DFT results

Formula; Symmetry; Theory; Electron mass (at 3° from a) [m_e]; Electron mass (along b) [m_e]; Electron mass (at 3° from the normal to the ab plane) [m_e]
C18H22N2O6; C2; r²SCAN+rVV10; 15; 25; 48